DFT results

When tetragonal (P42/nmc) HfO2 with Tm on 6.25% of the cation sites and compensating vacancies on 1.56% of the O sites (stress-free, one quasi-random Hf30Tm2O63 cell) is calculated with r²SCAN+rVV10, the mean Tm charge state from Bader partitioning, positive for electron loss is 2.23 e, the mean Hf charge state from Bader partitioning, positive for electron loss is 2.74 e and the mean O charge state from Bader partitioning, positive for electron loss is -1.37 e.